Simulation summary

We ran PET-MAD-S 1.6 (machine-learned potential) on BiSbSeTe₂ (space group Cm) and found that its atomic volume is 33.0 Å³/atom.
We ran DFT-PBE on AlCu (space group R-3m) and found that its electronic DOS in a window of about ±0.2 eV centered on the Fermi energy is 0.332 states/eV per atom and its average Fermi velocity is 9.480 10⁵ m/s.
We ran DFT-PBEsol on a strontium substitutional on lead (Sr_Pb) (8-fold site) in Pb₃ZrTi₂O₉ (space group Pm) (1 of 6 replaced) and found that its lattice constant a is 5.793 Å, its length of lattice vector b is 3.961 Å, its c-axis lattice parameter is 8.902 Å, its average distance from the impurity site to the 8 nearest atoms is 2.668 Å and its lattice volume change on a per-atom basis is -0.956 %.
We ran SCAN on Al₅P₂As₃(100) surface (space group I-4m2) (7.9 Å slab) (remark: doubtful: it includes the strain energy of another functional's geometry) and found that its surface energy σ is 0.93 J/m^2.
We ran HSE06@PBE on an atomically thin sheet of MoSeTe (space group P-3m1) (1 ML) (remark: doubtful) and found that its electron affinity (EA) is 3.78 eV.
When a neutral mercury antisite on the tellurium site (Hg_Te) (next to 3 Hg and 1 Zn) in HgZnTe₂ (space group P3m1) (supercell size: 36 atoms, reference: pure elements) is calculated with PET-OMAD-S (machine-learned potential), the formation energy is 1.43 eV.
When a bismuth substitutional on lanthanum (Bi_La) (site 1 of 3) in La₃FeO₆ (space group R3) (1 of 12 replaced) is calculated with DFT-PBEsol, the lattice constant a is 5.916 Å, the c-axis lattice parameter is 14.54 Å, the average distance from the impurity site to the 6 nearest atoms is 2.353 Å and the lattice volume change on a per-atom basis is -0.414 %.
We ran DFT-PBEsol on the (100) surface of HfGeO4 (space group Cmmm) (6.5 Å film) and found that its electron affinity (EA) is 6.45 eV.
We ran DFT-PBE on aluminum arsenide(110) surface (14.1 Å slab) and found that its theoretical direct gap E_g,dir is 1.407 eV. Experimentally, bulk AlAs (zincblende, F-43m) has a smallest direct gap of 3.14 eV (300 K, transmission).
When the (100) surface of SnSiO4 (space group P-421m) (4.5 Å film) is calculated with HSE06@PBE, the theoretical band-gap energy is 4.31 eV.
We ran PET-OMAD-S (machine-learned potential) on LaIr₂As₂(110) surface (space group P4/nmm) (8.7 Å slab) and found that its surface energy σ is 0.92 J/m^2.
When the (110) facet of tiemannite (mercury selenide) (11.1 Å slab) is calculated with DFT-PBE, the average nearest-neighbour interatomic distance is 2.659 Å, the distance between the top and bottom atomic planes of the slab is 9.216 Å and the closest atom–atom distance is 2.638 Å.